DFT results

When clean alpha-phase Al₂O₃(0001) substrate after H₂ adsorption (coverage 0.73 per nm², intact) is calculated with r2SCAN+rVV10, the shortest H_ads–Al_surf bond distance is 2.10 angstrom and the largest adsorption-induced change in H-H bond length is 0.014 angstrom.
We ran r2SCAN+rVV10 on SiH₄ on AlN(0001) carrying F at a 3:4 ratio to the top Al atoms (coverage 1.00 per nm², intact) (remark: the slab has an unscreened polarization field; a bond of the surface opens) and found that its shortest H_ads–Al_surf bond distance is 1.75 angstrom and its largest Si-H bond length change upon adsorption is 0.062 angstrom.